{"formula": "gas-phase reaction Sc(NHMe)3 → Sc(NHMe)2 + NHMe", "xc": "a collision-limit estimate on PBE0-D3(BJ)", "remark": "not checked against measurements", "log10 of the upper-bound first-order rate constant (s⁻¹) in the high-pressure limit at 200 °C": -22.3, "log10 of the upper-bound first-order rate constant (s⁻¹) in the high-pressure limit at 300 °C": -15.1, "log10 of the upper-bound first-order rate constant (s⁻¹) in the high-pressure limit at 400 °C": -10.1}
{"formula": "Mo(CO)2(NO) adsorbed on Mo(111)", "xc": "optB88-vdW//rev-vdW-DF2", "remark": "the same calculation in rev-vdW-DF2 missed its lab check", "formation energy E_f with respect to solid molybdenum and gaseous CH4, H2O, NH3 and H2 [eV]": 2.30}
{"formula": "α-Al2O3", "sg": "R-3c", "case": "interstitial W", "xc": "hybrid DFT (HSE06)", "remark": "a lower state may be missing; spin-orbit coupling matters here, and is left out; less sure for a partly filled d or f shell; the host's gap may be too narrow; this method missed its lab check", "ε(2+/+) − Ev [eV]": 5.46, "Ec − ε(2+/+) [eV]": 2.65, "ε(+/0) − Ev [eV]": 6.19, "Ec − ε(+/0) [eV]": 1.92, "ε(0/2−) − Ev [eV]": 7.09, "Ec − ε(0/2−) [eV]": 1.02}
{"formula": "monoclinic gallia", "case": "Ga interstitial (Ga_i), charge +2, spin 1/2, about Cs symmetry, nucleus: O with 3 Ga at 1.84 to 1.94 Å, 4.53 Å from the atom with the most spin, mean of 2 alike", "xc": "DD-PBE0 on HSE06 geometries", "remark": "this charge is never the stable one", "isotropic hyperfine parameter a for ¹⁷O [MHz]": -3.83, "¹⁷O dipolar hyperfine coupling T (A∥ = a_iso + 2T) [MHz]": -0.29, "e²qQ/h for ¹⁷O [MHz]": 5.31, "spin-up minus spin-down electron count in the atom's Voronoi cell [electrons]": 0.002}